Calculated properties

[HSE06 hybrid DFT] zinc-blende gallium arsenide in F-43m, missing gallium atom paired with the hydrogen interstitial, charge -1, spin 1/2, about Cs symmetry, nucleus: As with 4 Ga at 2.45 to 2.47 Å, 4.15 Å from the atom with the most spin, mean of 2 alike (remark: probably depends on the cell's size; the isotropic part lacks core polarization; in a test radical the isotropic part was over 25% off the all-electron value): A_iso(⁷⁵As) = 5.28 MHz, axial hyperfine interaction parameter b for ⁷⁵As (where A∥ = a + 2b) = 9.20 MHz